Calculated properties

HSE06 run on GaAl2PAs2 [I-4m2], +3.6% biaxial strain in the (001) plane, other dimensions held finished: computed minimum vertical band gap = 1.798 eV
HSE06 run on CaSc₂ZrO₆ [R3], at 5 GPa finished: computed minimum vertical band gap = 6.229 eV
r²SCAN-L run on Pb₃S₂Se [P4/mmm] finished: computed minimum vertical band gap = 0.571 eV
PBEsol+SOC run on Sn₅S₃Se₂ [C2/m] finished: computed minimum vertical band gap = 0.173 eV
r²SCAN0 run on InAlSTe [Pm], -0.5% biaxial strain in the (001) plane finished: computed minimum vertical band gap = 2.797 eV
WC run on GeSi9 [I-4] finished: computed minimum vertical band gap = 1.157 eV
LDA run on GeIBr [C2/m] finished: computed minimum vertical band gap = 1.865 eV
HSE06 run on Ga₃AlAs₄ [P4̄m2] finished: computed minimum vertical band gap = 1.693 eV; vs measured: Ga0.75Al0.25As (alloy, F-43m): band gap = 1.81 eV (film, 300 K, direct, reflectivity)
DD-PBE0 run on ZnBr₃ [C2] finished: computed minimum vertical band gap = 4.586 eV
DD-RSH-CAM run on BeCdGeS₃O [P1], (010)-plane biaxial strain: -1% finished: computed minimum vertical band gap = 3.725 eV
r²SCAN0 run on GePb₂Te₃ [P3̄m1] finished: computed minimum vertical band gap = 1.707 eV
PBEsol+D3(BJ) run on SiAsH [P3m1], lattice fixed to that of SiPH finished: computed minimum vertical band gap = 3.001 eV